Calculated properties

Task: estimate the r2SCAN on HSE06 geometries result for a complex of a vacant indium site and a substitutional nitrogen impurity at the oxygen site in bixbyite indium oxide (charge +1, spin 1/2, on the In site with 6 O at a mean 2.19 Å, about C1 symmetry, nucleus: In with 5 O at 2.09 to 2.24 Å, 3.45 Å from the atom with the most spin) (remark: this charge is never the stable one; the isotropic part lacks core polarization).
Answer: Fermi contact hyperfine parameter a of ¹¹⁵In 11.4 MHz and ¹¹⁵In anisotropic HF coupling A_aniso (A∥ = A_iso + 2A_aniso) 0.98 MHz